HSE06 run on substitutional P on the Si site with added H near the SiO₂/4H-SiC{0001} interface, 0.8 Å deep in 4H-SiC, interface 1, Si-face (0001) 4H-SiC/SiO₂ (remark: one site in one model; its depth differs with its charge; this method missed its lab check) finished: ε(+1/0) − E_VBM, 4H-SiC = 2.58 eV